DFT results

Q: What does the RPA on formation and cohesion (on r2SCAN's orbitals) give for Cu3Ag [No. 129]?
A: The cohesive energy in the random-phase approximation is 3.09 eV/atom and the energy of formation from the elements within the RPA is 0.034 eV/atom.